At the r²SCAN level, the (100) surface plane of Li₂RaSiS₄ (I4̄2m) (film thickness 13.2 Å) shows a valence band maximum below the vacuum level of 6.06 eV.
According to r²SCAN, the (100) surface of K2Sn3Te5 (C2/m) (6.8 Å film) has a valence band maximum below the vacuum level of 3.75 eV.
At the HISS level, the (001) surface of YBiO4 (P2/c) (5.4 Å film) shows a valence band maximum below the vacuum level of 8.97 eV.
At the HSE level, the (112̄0) surface plane of ordered In₀.₂₅Al₀.₇₅As₀.₅Sb₀.₅ (P3m1) (film thickness 10.6 Å) shows a valence band maximum below the vacuum level of 5.15 eV.
At the GGA-PBEsol level, the (112̄0) surface plane of ordered Ga₁.₅Al₀.₅NP (R3m) (film thickness 7.0 Å) shows a valence band maximum below the vacuum level of 5.34 eV.
According to HSE06+D3, a nanosheet of ordered PtS₀.₇₅Se₁.₂₅ (Cm) (1-layer) (remark: doubtful) has a valence band maximum below the vacuum level of 6.09 eV.
According to GGA-PBEsol, the (010) surface plane of Ge₃SiC (Cm) (film thickness 3.7 Å) has a valence band maximum below the vacuum level of 4.90 eV.
At the TASK level, the (100) surface plane of Cs₂PdHgCl₆ (I4/mmm) (film thickness 14.8 Å) shows a valence band maximum below the vacuum level of 6.06 eV.
At the GGA-PBEsol level, the (010) surface plane of ordered K₀.₆Na₀.₄I (Immm) (film thickness 13.7 Å) shows a valence band maximum below the vacuum level of 5.73 eV.
According to SCAN+rVV10, a nanosheet of ordered Zr₀.₂₅Ti₀.₇₅Se₂ has a valence band maximum below the vacuum level of 5.49 eV.
At the GGA-PBEsol level, a (100)-cut slab of Rb₂MgHF₃ (t_film ≈ 10 Å, surface ∥ parent {100}_tet, Tl replacing the outermost Rb) shows a valence band maximum below the vacuum level of 5.10 eV.
According to N12, the (112̄0) surface plane of Cs₃K₂AuAs₂ (R3̄m) (film thickness 11.9 Å) has a valence band maximum below the vacuum level of 1.79 eV.
According to r²SCAN, the (112̄0) surface plane of ordered Sc₀.₄In₀.₆N (R3m) (film thickness 5.2 Å) has a valence band maximum below the vacuum level of 4.52 eV.
At the GGA-PBEsol level, the (100) surface plane of AgCd₂AlS₄ (I4̄2m) (film thickness 11.5 Å) shows a valence band maximum below the vacuum level of 6.34 eV.
According to r²SCAN, a sheet of Zr2SSe2Te (Cm) (2 layers) (remark: doubtful) has a valence band maximum below the vacuum level of 5.27 eV.
According to HSE, the (100) surface plane of CaO₂ (calcium peroxide) (Pna2₁) (film thickness 7.0 Å) has a valence band maximum below the vacuum level of 5.33 eV.
According to GGA-PBEsol, the (100) surface of BaIn2Te4 (P4/nbm) (12.7 Å film) has a valence band maximum below the vacuum level of 5.36 eV.
At the LDA level, a nanosheet of Zr₃SSe₅ (P31m) (2 monolayers) shows a valence band maximum below the vacuum level of 5.92 eV.
At the LDA level, the (001) surface of Cu4ZrS4 (I-42m) (16.0 Å film) shows a valence band maximum below the vacuum level of 5.93 eV.
At the HSE level, the (112̄0) surface plane of CaAgF₃ (R3c) (film thickness 11.9 Å) shows a valence band maximum below the vacuum level of 7.13 eV.
At the r²SCAN level, the (010) surface plane of Ba₂ZnSn (P2₁/m) (film thickness 14.4 Å) shows a valence band maximum below the vacuum level of 2.51 eV.
According to HSEsol, the (100) surface plane of CaPb₄S₅ (Immm) (film thickness 8.3 Å) has a valence band maximum below the vacuum level of 4.91 eV.
At the r²SCAN level, the (112̄0) surface plane of KTe (dipotassium ditelluride) (P6₃/mmc) (film thickness 8.3 Å) shows a valence band maximum below the vacuum level of 3.97 eV.
According to SCAN+rVV10, the (100) surface plane of FrNa₂AsS₄ (I4̄2m) (film thickness 10.8 Å) has a valence band maximum below the vacuum level of 5.68 eV.
At the MGGAC level, the (11-20) surface of InGaAlAs3 (P3m1) (6.2 Å film) shows a valence band maximum below the vacuum level of 5.76 eV.
According to mTASK, a nanosheet of NbSeSI₂ (P1̄) (1-layer) has a valence band maximum below the vacuum level of 5.36 eV.
According to GGA-PBEsol, the (112̄0) surface plane of In₂Al₂NP₃ (P3m1) (film thickness 5.8 Å) has a valence band maximum below the vacuum level of 5.42 eV.
According to GGA-PBEsol, the (112̄0) surface plane of ordered In₀.₆Al₀.₄P₀.₆Sb₀.₄ (R3m) (film thickness 6.3 Å) has a valence band maximum below the vacuum level of 5.08 eV.
According to SCAN+rVV10, the (010) surface plane of KAuCdS₂ (P2/c) (film thickness 5.3 Å) has a valence band maximum below the vacuum level of 4.99 eV.
At the r2SCAN+D3(BJ) level, the (010) surface plane of ordered Mg₀.₅Zn₀.₅Se₀.₇₅Te₀.₂₅ (Cm) (film thickness 10.4 Å) shows a valence band maximum below the vacuum level of 6.02 eV.
At the HSE level, the (11-20) surface of GaAl4AsSb4 (R3m) (8.6 Å film) shows a valence band maximum below the vacuum level of 5.29 eV.
According to HSE, the (112̄0) surface plane of ordered Cd₀.₂Hg₀.₄Zn₀.₄Se (R3m) (film thickness 6.3 Å) has a valence band maximum below the vacuum level of 6.05 eV.